DFT results

Al2PAs [P-4m2, #115] (in the Ga2PAs lattice) was studied in r2SCAN meta-GGA (remark: without LO-TO splitting), where its highest-frequency Γ mode without LO–TO splitting equals 422 cm^-1.
Li2TaNbO6 [R3, #146] (-2.4% uniaxial deformation along [11-20]) was studied in DFT (PBEsol), where its cell length a equals 5.126 angstrom, its lattice parameter c equals 13.88 angstrom, its theoretical density equals 6.143 g/cc, its mean nearest-neighbor separation equals 1.918 angstrom, its minimum distance from Ta to its nearest neighbors equals 1.894 angstrom and its d_max from Ta to its first coordination shell equals 2.112 angstrom.
Within SevenNet-0 (machine-learned potential), SnGe7 [P3m1, #156] (biaxial ε∥ = +1.5%, (0001) plane) is found to have a strain energy of 1.786 meV atom⁻¹ and an average in-plane stress (tensile positive) of 0.793 GPa.
LiFe6In3Sb3 [P-6m2, #187] was studied in DFT (PBEsol), where its formation energy from the elements equals 0.0 eV per atom.
Ti [Fm-3m, #225] was studied in r2SCAN meta-GGA, where its density of states N(E) averaged over approximately EF ± 0.2 eV equals 1.572 states/eV per atom and its average band velocity magnitude at EF equals 3.454 10⁵ m/s.
CoNi3Si8 [Cmmm, #65] (+1.5% uniaxial deformation along [001]) was studied in DFT (PBE), where its d_max from Si to its first coordination shell equals 2.707 angstrom and its mean transverse normal strain equals -0.418 %.
B1 PbS (biaxial ε∥ = +0.75%, (001) plane) was studied in DFT (PBE), where its strain energy equals 1.104 meV atom⁻¹ and its average in-plane stress (tensile positive) equals 0.973 GPa.
Within DFT (PBE), CdZnSeTe [Pm, #6] (biaxial ε∥ = -1%, (001) plane) is found to have a cell length a of 7.060 angstrom, a b of 4.315 angstrom, a lattice parameter c of 7.675 angstrom, a theoretical density of 5.460 g/cc, a mean nearest-neighbor separation of 2.588 angstrom and a minimum distance from Se to its nearest neighbors of 2.481 angstrom.
Within DFT (PBEsol), LaScFe4 [F-43m, #216] is found to have a magnetic moment per atom of 1.1 μB per atom.
Sr4Hf3O10 [I4/mmm, #139] was studied in DFT (PBE), where its theoretical density equals 6.894 g/cc, its mean nearest-neighbor separation equals 2.212 angstrom, its cell length a equals 4.146 angstrom, its lattice parameter c equals 29.32 angstrom and its average distance from the Hf site to its 6 nearest neighbors equals 2.077 angstrom.
monoclinic MnSb2S4 [C2/m] (-1.5% biaxial strain in the (001) plane) was studied in r2SCAN+rVV10, where its magnetic moment per atom equals 0.7 μB per atom.
PtGeSTe [R3m, #160] was studied in DFT (PBEsol), where its density of states N(E) averaged over approximately EF ± 0.2 eV equals 0.504 states/eV per atom and its average band velocity magnitude at EF equals 8.408 10⁵ m/s.
tetragonal BaTiO3 [P4mm] (+2% biaxial strain in the (110) plane) was studied in HSE06 hybrid DFT, where its calculated E_gap equals 3.2 eV. Experiment gives unstrained BaTiO3 (tetragonal, P4mm) a band gap of 3.26 eV (298 K).
A two-dimensional crystal of ZrS2 was studied in WC, where its VBM depth below vacuum equals 6.4 eV.
Within DFT (PBEsol), a two-dimensional crystal of VNBr (in the NbNBr lattice) is found to have a magnetic moment per atom of 0.3 μB per atom.
Within PET-MAD-S 1.6 (machine-learned potential), CdHgS2 [P3m1, #156] (+1% uniaxial deformation along [0001]) (remark: without LO-TO splitting) is found to have a highest-frequency Γ mode without LO–TO splitting of 288 cm^-1.
Within DFT (PBEsol), Mg4N [Pm-3m, #221] is found to have a bulk modulus B0 of 65 GPa.
Within bond-order (force field), zinc-blende GaAs [F-43m] (+2% biaxial strain in the (001) plane) is found to have a strain energy of 6.778 meV atom⁻¹ and an average in-plane stress (tensile positive) of 2.351 GPa.
AlPO4 [P-421m, #113] was studied in HSE06 hybrid DFT, where its calculated smallest valence-to-conduction band gap at the same k-point equals 5.575 eV.
Within LAK, NbSiC2 [P63mc, #186] is found to have a calculated E_gap of 0.0 eV.
GaAlAs2 [P3m1] was studied in DFT (PBE), where its isotropic shear modulus μ (Hill approximation) equals 39.59 GPa, its E_VRH equals 98.71 GPa, its elastic stiffness c11 equals 123.9 GPa, its elastic stiffness c12 equals 42.60 GPa and its elastic stiffness c13 equals 27.94 GPa.
In2SeS [P-6m2, #187] was studied in PBE+D3, where its softest optical mode frequency at q = 0 (negative if unstable) equals 19.53 cm^-1.
WSeS [P-6m2, #187] (-2.25% uniaxial deformation along [11-20]) was studied in PBE+D3(BJ), where its hole effective mass mh* harmonically averaged over directions equals 0.865 mₑ, its strain energy equals 6.958 meV atom⁻¹ and its uniaxial stress (+ tensile, − compressive) equals -5.376 GPa.
Sr2HfSnO6 [P4/mmm, #123] (pressure: 5 GPa) was studied in DFT (PBEsol), where its calculated smallest valence-to-conduction band gap at the same k-point equals 3.356 eV.